1. InSe, atomically thin sheet, uniaxial strain of +2% parallel to the shortest primitive vector: rSCAN m_e* 0.32 m_0
2. Pb3Sn2ZnTe6 in P4mm, No. 99: r²SCAN a-axis length 4.532 Å, cell parameter along the c axis 19.00 Å, crystallographic density D_x 7.188 g cm⁻³, mean nearest-neighbour (NN) spacing 3.018 Å